Calculated properties

| crystal | space group | case | functional | calculated band gap [eV] |
|---|---|---|---|---|
| Al₄Pt₄Ba | - | (101)-oriented film, thickness t ≈ 8 Å (ordered-cell indices), Zn substitution at the outermost Al sites | HSE06 | 0.00 |
| tetragonal Ni₂Zr₂Sb(100) slab | P4/mbm | 10.2 Å thick layer | HSEsol | 0.00 |
| V5Mo2 | - | (100) film, about 9 Å thick ({332} on the underlying cubic axes), with Ta for the outermost V | HSE06 | 0.00 |
| tetragonal YLa₄Mg₅(101) slab | P4/mmm | 11.4 Å thick layer | r2SCAN+SOC | 0.00 |